Q: What does HSE06 give for the Ge_Si–V_N pair in beta-Si3N4 [No. 176] (charge 0, spin 1/2, on the N site with 3 Si at a mean 1.73 Å, about Cs symmetry, nucleus: Si with 3 N at 1.72 to 1.74 Å, with the most spin)?
A: The ∫(ρ↑ − ρ↓) dV over the atom's Voronoi cell is 0.309 electrons, the s-orbital spin population in the atom's PAW sphere is 0.059 electrons, the PAW-sphere p spin population of the atom is 0.101 electrons and the d-projected spin magnetization within the atom's PAW sphere is 0.012 electrons.

Q: What does r²SCAN on HSE06 geometries give for the W_In–V_Ga pair in Ga1 In1 O4 Zn1 [No. 10] (Ga and Zn ordered in rows, charge +1, spin 1/2, on the In site with 6 O at a mean 2.19 Å, about C1 symmetry, nucleus: W with 7 O at 1.79 to 2.41 Å, part of the defect, 4.52 Å from the atom with the most spin) (remark: not fully relaxed)?
A: The ∫(ρ↑ − ρ↓) dV over the atom's Voronoi cell is 0.000 electrons.

Q: What does PBEsol on HSE06 geometries give for O_P in zinc-blende GaP (charge 0, spin 1/2, about C3v symmetry, nucleus: P with 4 Ga at 2.36 Å, 5.95 Å from the atom with the most spin, mean of 3 alike)?
A: The ∫(ρ↑ − ρ↓) dV over the atom's Voronoi cell is 0.017 electrons.

Q: What does PBEsol on HSE06 geometries give for Hf_i in monoclinic HfO2 (charge -1, spin 1/2, about C1 symmetry, nucleus: Hf with 7 O at 2.03 to 2.27 Å, 5.09 Å from the atom with the most spin)?
A: The ∫(ρ↑ − ρ↓) dV over the atom's Voronoi cell is 0.014 electrons.

Q: What does r²SCAN on HSE06 geometries give for the C_i–F_i pair in c-Si (charge 0, spin 1/2, about Cs symmetry, nucleus: Si with 1 C at 1.85 Å and 3 Si at 2.34 to 2.46 Å, 1.85 Å from the atom with the most spin) (remark: sensitive to the k-mesh)?
A: The ∫(ρ↑ − ρ↓) dV over the atom's Voronoi cell is 0.004 electrons.

Task: estimate the r²SCAN on HSE06 geometries result for the O_C–O_C pair in 4H-SiC (4H polytype, charge -1, spin 1/2, on the hexagonal site of C and the hexagonal site of C, about C1 symmetry, nucleus: Si with 1 O at 1.67 Å, 2 C at 1.87 to 1.88 Å and 1 Si at 2.35 Å, 2.92 Å from the atom with the most spin).
Answer: ∫(ρ↑ − ρ↓) dV over the atom's Voronoi cell 0.054 electrons

Q: What does r²SCAN on HSE06 geometries give for the P_Si–H_i pair in zinc-blende SiGe [No. 216] (an ordered alloy, charge +1, spin 1/2, about C3v symmetry, nucleus: P with 1 H at 1.50 Å and 3 Ge at 2.37 to 2.38 Å, part of the defect, 3.35 Å from the atom with the most spin) (remark: this charge is never the stable one)?
A: The ∫(ρ↑ − ρ↓) dV over the atom's Voronoi cell is 0.203 electrons.

Q: What does DD-PBE0 on HSE06 geometries give for Fe on Ga's site next to interstitial H in wurtzite GaN [P63mc] (charge +1, spin 5/2, about C3v symmetry, nucleus: Ga with 4 N at 1.90 to 2.01 Å and 1 Fe at 2.65 Å, 2.65 Å from the atom with the most spin, mean of 3 alike)?
A: The ∫(ρ↑ − ρ↓) dV over the atom's Voronoi cell is 0.003 electrons.

Task: estimate the PBEsol on HSE06 geometries result for the As_Si–B_Si pair in α-quartz SiO2 [No. 154] (charge -1, spin 1/2, about C1 symmetry, nucleus: Si with 4 O at 1.60 to 1.63 Å, 3.19 Å from the atom with the most spin) (remark: this charge is never the stable one).
Answer: ∫(ρ↑ − ρ↓) dV over the atom's Voronoi cell 0.009 electrons

Task: estimate the r²SCAN on HSE06 geometries result for a vacancy of Si in HfSiO4 [I41/amd] (charge +1, spin 3/2, about Cs symmetry, nucleus: O with 1 O at 1.31 Å and 2 Hf at 2.21 to 2.84 Å, 6.54 Å from the atom with the most spin) (remark: this charge is never the stable one; a lower, rearranged state exists; the state is in doubt; the ground state is unsure).
Answer: ∫(ρ↑ − ρ↓) dV over the atom's Voronoi cell 0.516 electrons

Q: What does r²SCAN on HSE06 geometries give for a vacancy of B next to a vacancy of N in BN [F-43m] (charge +2, spin 1, about C3v symmetry, nucleus: B with 4 N at 1.52 to 1.58 Å, 1.52 Å from the atom with the most spin, mean of 6 alike)?
A: The ∫(ρ↑ − ρ↓) dV over the atom's Voronoi cell is -0.003 electrons.

Q: What does HSE06 give for Fe on Zr's site in monoclinic ZrO2 [P21/c] (charge +2, spin 3, about C1 symmetry, nucleus: Zr with 7 O at 2.04 to 2.28 Å, 3.13 Å from the atom with the most spin)?
A: The ∫(ρ↑ − ρ↓) dV over the atom's Voronoi cell is 0.001 electrons, the s-orbital spin population in the atom's PAW sphere is 0.002 electrons, the PAW-sphere p spin population of the atom is 0.001 electrons and the d-projected spin magnetization within the atom's PAW sphere is -0.001 electrons.

Q: What does r²SCAN on HSE06 geometries give for the V_In–V_O pair in bixbyite In2O3 (charge 0, spin 1/2, on the In site with 6 O at a mean 2.19 Å, about C1 symmetry, nucleus: In with 6 O at 2.13 to 2.25 Å, 2.25 Å from the atom with the most spin) (remark: this charge is never the stable one)?
A: The ∫(ρ↑ − ρ↓) dV over the atom's Voronoi cell is -0.007 electrons.